Computed values

PBEsol on HSE06 geometries predicts that lead at the gallium position in beta-Ga2O3 (C2/m) (q = 0, S = 1/2, 6-fold coordinated Ga site with a mean O–Ga distance of 2.00 Å, approximate Cs symmetry) (remark: this charge is never the stable one) has a net spin on all the Ga atoms of 0.06 electrons, a net spin on all the O atoms of 0.70 electrons and a net spin on all the Pb atoms of 0.24 electrons.
DFT-HSE06 gives In on Ga's site next to Mg on Ga's site in wurtzite GaN (P63mc) (charge 0, spin 1/2, about C1 symmetry) (remark: may not be the lowest state of this charge; the cell is far too small for this state; sensitive to the k-mesh) a net spin on all the Ga atoms of -0.08 electrons, a net spin on all the In atoms of 0.00 electrons, a net spin on all the Mg atoms of 0.00 electrons and a net spin on all the N atoms of 1.08 electrons.